{"formula": "Hf₂ZrS₃Se₃", "case": "atomically thin sheet", "xc": "DFT (LDA)", "ionization potential [eV]": 5.8}
{"formula": "WSeTe", "case": "atomically thin sheet", "xc": "HSE06@PBE", "remark": "doubtful", "ionization potential [eV]": 4.7}
{"formula": "As", "case": "atomically thin sheet", "xc": "DFT-HSE06", "ionization potential [eV]": 5.0}
{"formula": "gallium telluride GaTe", "case": "atomically thin sheet", "xc": "DFT (LDA)", "ionization potential [eV]": 5.4}